We ran DFT (r2SCAN) on a neutral missing Ba atom (V$_{\mathrm{Ba}}$) in Ba$_{2}$CdSe$_{2}$F$_{2}$ (P$\bar{4}$m2, no. 115) (28 atoms per supercell) (remark: doubtful) and found that its computed widest gap near the Fermi level is 2.593 eV.